Computed values

hcp copper (101̄1), 5.9 Å thick layer
functional: DFT (PBEsol)
average DOS within approximately ±0.2 eV of the Fermi level: 0.336 states/eV per atom

InAl2Sb3 in P3m1, neutral Cu interstitial, 24-atom cell, from the pure elements
functional: DFT (PBE)
E_f: 1.43 eV

NiPt₂Fe in P4/mmm, No. 123, V_Fe (q = 0), 32-atom supercell, referenced to the pure elements
functional: PET-OMat-S (machine-learned potential)
E_f: 1.33 eV

In₃YN₄ in Pm3̄m, No. 221
functional: DFT (r2SCAN)
remark: doubtful: the average over energy may be far from the value at the Fermi level itself, and can even change the other way
average DOS within approximately ±0.4 eV of the Fermi level: 0.149 states/eV per atom